Simulation summary

Q: What does DFT-r2SCAN give for Mg2RuIn in Imm2?
A: The σ$_{abs}$/V for a small spherical nanoparticle in water at λ = 400–700 nm is 9.6 μm²/μm³ and the σ$_{abs}$/V for a small spherical nanoparticle in water at λ = 700–1350 nm is 3.5 μm²/μm³.